| crystal | case | method | remark | result |
|---|---|---|---|---|
| thermal ALD of Ni2Al3 on Al-terminated Ni2Al3(10-11) from Ni(acac)2, then AlH3(N(CH3)3) | doses: 10 Pa for 2 s then 100 Pa for 10 s, with 5 s purges, acac: acetylacetonate | a mean-field microkinetic model on RPBE//rev-vdW-DF2 (worse than guessing on published processes) | this model missed its lab check; the precursor already loosens a ligand as it lands; the model has no sink for the precursor's carbon, so any that stays limits growth; saturation is unsure, as dense layers rebuild the surface; the cycles deposit an excess of the co-reactant's metal, off the film's composition, with solid Al2O3 favoured; the co-reactant alone keeps depositing its own metal | net per-cycle Al growth at 100 °C 15000 atoms/nm²; net per-cycle Ni growth at 100 °C 0.17 atoms/nm² |
| thermal ALD of RuAl on Al/Ru-terminated RuAl(110) using RuH2(PF3)4 and then Al(CH3)3 | doses: 10 Pa for 2 s then 100 Pa for 10 s, with 5 s purges | a mean-field microkinetic model on rev-vdW-DF2 (worse than guessing on published processes) | this model missed its lab check; growth from the precursor alone may be false; no growth of RuAl, with solid C favoured; that may be false, as this functional puts deposition too far uphill; the precursor alone deposits more if its residues can form a compound | net per-cycle Al growth at 300 °C 0.00 atoms/nm²; net per-cycle Ru growth at 300 °C 0.00 atoms/nm²; net per-cycle Al growth at 400 °C 0.00 atoms/nm²; net per-cycle Ru growth at 400 °C 0.00 atoms/nm² |
| thermal ALD of NiAl on Al/Ni-terminated NiAl(110) from Ni(dmap)2, then Al(CH3)3, then H2 | doses: 10 Pa for 2 s then 100 Pa for 10 s then 100 Pa for 10 s, with 5 s purges, dmap: 1-dimethylamino-2-propoxide | a mean-field microkinetic model on optB88-vdW//rev-vdW-DF2 (worse than guessing on published processes) | this model missed its lab check; growth from the precursor alone may be false; the model has no sink for the precursor's carbon, so any that stays limits growth; saturation is unsure, as dense layers rebuild the surface; unlimited, CVD-like growth from an endless supply of gas, off the film's composition, with solid C favoured | net per-cycle Al growth at 200 °C 1.4 atoms/nm²; net per-cycle Ni growth at 200 °C 6.2 atoms/nm² |
| thermal ALD of CuAl2 on Al/Cu-terminated θ-CuAl2(101) from Cu(hfac)(vtms), then Al(CH3)2Cl, then H2 | doses: 10 Pa for 2 s then 100 Pa for 10 s then 100 Pa for 10 s, with 5 s purges, hfac: hexafluoroacetylacetonate, vtms: vinyltrimethylsilane, SiC5H12 | a mean-field microkinetic model on optB88-vdW//rev-vdW-DF2 (worse than guessing on published processes) | this model missed its lab check; the precursor already loosens a ligand as it lands; the model has no sink for the precursor's carbon, so any that stays limits growth; some by-products' volatility is assumed; saturation is unsure, as dense layers rebuild the surface; no growth of CuAl2, with solid AlF3 favoured; that may be false, as this functional puts deposition too far uphill | net per-cycle Al growth at 100 °C 0.00 atoms/nm²; net per-cycle Cu growth at 100 °C 0.00 atoms/nm² |